Computed values

Tm3CS2 in Immm was studied in r²SCAN, where its mass per unit volume equals 8.69 g/cc, its ΔE vs. competing phases equals 12 meV atom⁻¹ and its density of states at the Fermi level equals 0.23 per eV per atom.
Within r²SCAN, Er₂Rh₃Si in R3̄m is found to have a mass per unit volume of 11.05 g/cc and a density of states at the Fermi level of 0.49 per eV per atom.
Y₁₀In₃Bi₃ in P6̄2m was studied in PBEsol, where its mass per unit volume equals 6.85 g/cc, its ΔE vs. competing phases equals -16 meV atom⁻¹ and its density of states at the Fermi level equals 0.72 per eV per atom.
Within r²SCAN, Ti₄BN₂ in Cmcm is found to have a mass per unit volume of 4.98 g/cc, a ΔE vs. competing phases of 26 meV atom⁻¹, an E_coh of 6.37 eV atom⁻¹ and a density of states at the Fermi level of 0.36 per eV per atom.
Within r²SCAN, orthorhombic NdFeO₃ is found to have a mass per unit volume of 6.95 g/cc and a ΔE vs. competing phases of -25 meV atom⁻¹. Experimentally, NdFeO3 (Pnma) has a density of 6.97 g/cm³ (orthorhombic perovskite, X-ray density).
Within r2SCAN+U, kieserite-type NiSeO₄·H₂O is found to have a mass per unit volume of 3.91 g/cc and a ΔE vs. competing phases of -34 meV atom⁻¹. Measurements on it find a density of 3.932 g/cm³ (298 K, X-ray density, X-ray powder diffraction).
Li₁₁ZrSb₅ in Cm was studied in r²SCAN, where its mass per unit volume equals 3.60 g/cc, its ΔE vs. competing phases equals 31 meV atom⁻¹ and its E_coh equals 2.81 eV atom⁻¹.
Within r²SCAN, L21 ScNi₂Al is found to have a mass per unit volume of 5.80 g/cc, a ΔE vs. competing phases of -5 meV atom⁻¹, an E_coh of 4.85 eV atom⁻¹ and a density of states at the Fermi level of 0.54 per eV per atom.
Within r2SCAN+rVV10, MgZnSn2As4 in I-4 is found to have a mass per unit volume of 4.98 g/cc, a ΔE vs. competing phases of 8 meV atom⁻¹ and an E_coh of 3.15 eV atom⁻¹.
Within r²SCAN, La₂Fe₂Co₁₅ in R3̄m is found to have a mass per unit volume of 8.37 g/cc, a ΔE vs. competing phases of 54 meV atom⁻¹, an E_coh of 4.65 eV atom⁻¹ and a density of states at the Fermi level of 0.73 per eV per atom.
Within r²SCAN, CrAl₆ in Cmcm is found to have a mass per unit volume of 3.23 g/cc, a ΔE vs. competing phases of 80 meV atom⁻¹, an E_coh of 3.61 eV atom⁻¹ and a density of states at the Fermi level of 0.40 per eV per atom.
SrCuCdF₇ in P2₁/c was studied in r2SCAN+U, where its mass per unit volume equals 5.13 g/cc and its ΔE vs. competing phases equals -5 meV atom⁻¹.
Na₂HgI₄ in I4̄2m was studied in r2SCAN+rVV10, where its mass per unit volume equals 4.46 g/cc, its ΔE vs. competing phases equals 78 meV atom⁻¹ and its E_coh equals 2.17 eV atom⁻¹.
calcite-type GaBO3 in R-3c was studied in r²SCAN, where its mass per unit volume equals 4.98 g/cc, its ΔE vs. competing phases equals -28 meV atom⁻¹ and its E_coh equals 5.85 eV atom⁻¹.
Within r²SCAN, La₄Au₂O₉ in Pbcn is found to have a mass per unit volume of 7.79 g/cc, a ΔE vs. competing phases of 7 meV atom⁻¹ and an E_coh of 5.84 eV atom⁻¹.
Within r²SCAN, Mg₃IrO₆ in R3̄ is found to have a mass per unit volume of 5.54 g/cc, a ΔE vs. competing phases of 27 meV atom⁻¹ and an E_coh of 5.00 eV atom⁻¹.
Within vdW-DF-cx, Sb4Te2S in R-3m is found to have a mass per unit volume of 6.26 g/cc, a ΔE vs. competing phases of 8 meV atom⁻¹ and a density of states at the Fermi level of 0.02 per eV per atom.
AgHg2BS4 in Pmn21 was studied in r²SCAN, where its mass per unit volume equals 6.46 g/cc, its ΔE vs. competing phases equals 29 meV atom⁻¹ and its E_coh equals 3.00 eV atom⁻¹.
Mg₃BN₃ in P6₃cm (no spin) was studied in r²SCAN, where its mass per unit volume equals 2.41 g/cc and its E_coh equals 4.71 eV atom⁻¹. As measured, Mg3BN3 (hexagonal, Mg3BN3(I), low-pressure phase, P63/mmc) has a density of 2.39 g/cm³.
Within r²SCAN, Rb₂CrO₃ in C2/c is found to have a mass per unit volume of 4.41 g/cc, a ΔE vs. competing phases of 13 meV atom⁻¹ and an E_coh of 4.26 eV atom⁻¹.
Sb4SiSe4 in P-3m1 was studied in r2SCAN+D4, where its mass per unit volume equals 5.64 g/cc, its ΔE vs. competing phases equals 174 meV atom⁻¹ and its density of states at the Fermi level equals 0.01 per eV per atom.
Zn₃MnS₄ in P3m1 was studied in r2SCAN+U, where its mass per unit volume equals 3.89 g/cc and its ΔE vs. competing phases equals 11 meV atom⁻¹.
half-Heusler HfPdSn in F-43m was studied in r²SCAN, where its mass per unit volume equals 10.60 g/cc, its ΔE vs. competing phases equals -172 meV atom⁻¹ and its E_coh equals 5.35 eV atom⁻¹.
ZrOTe in P4/nmm was studied in r²SCAN, where its mass per unit volume equals 6.28 g/cc, its ΔE vs. competing phases equals 35 meV atom⁻¹ and its E_coh equals 5.97 eV atom⁻¹.
Gd2B4O9 in P-1 was studied in r²SCAN, where its mass per unit volume equals 5.87 g/cc, its ΔE vs. competing phases equals -4 meV atom⁻¹ and its E_coh equals 6.96 eV atom⁻¹.
Within r2SCAN+rVV10, Pr10Sb3Te3 in P-62m is found to have a mass per unit volume of 7.23 g/cc, a ΔE vs. competing phases of -5 meV atom⁻¹ and a density of states at the Fermi level of 0.56 per eV per atom.
YPtBi in F4̄3m was studied in r2SCAN+rVV10, where its mass per unit volume equals 11.01 g/cc, its ΔE vs. competing phases equals -160 meV atom⁻¹, its E_coh equals 5.49 eV atom⁻¹ and its density of states at the Fermi level equals 0.01 per eV per atom.
Within r²SCAN, La2CuBi4 in P-4m2 is found to have a mass per unit volume of 9.29 g/cc, a ΔE vs. competing phases of 14 meV atom⁻¹, an E_coh of 3.72 eV atom⁻¹ and a density of states at the Fermi level of 0.43 per eV per atom.
Within r²SCAN, NpRu₆Al₅ in C2/m is found to have a mass per unit volume of 9.56 g/cc, a ΔE vs. competing phases of -13 meV atom⁻¹, an E_coh of 5.67 eV atom⁻¹ and a density of states at the Fermi level of 0.43 per eV per atom.
Ta₈Os in I4/mmm was studied in r2SCAN+rVV10, where its mass per unit volume equals 17.44 g/cc, its ΔE vs. competing phases equals 8 meV atom⁻¹, its E_coh equals 8.53 eV atom⁻¹ and its density of states at the Fermi level equals 0.88 per eV per atom.
Within r²SCAN, Sr₃Ta₂O₈ in I4₁/a is found to have a mass per unit volume of 6.64 g/cc, a ΔE vs. competing phases of 66 meV atom⁻¹ and an E_coh of 6.63 eV atom⁻¹.
AgIn5S8 in F-43m was studied in r2SCAN+rVV10, where its mass per unit volume equals 4.90 g/cc, its ΔE vs. competing phases equals -21 meV atom⁻¹ and its E_coh equals 3.64 eV atom⁻¹. When Ag0.5In2.5S4 (alloy, spinel, Fd-3m) is measured, the density is 4.92 g/cm³ (X-ray density).